First-principles data

Compound, Symmetry, Functional, Enthalpy of formation [eV/atom]
KV₂InF₁₀, Pmma, PBE+U, -3.1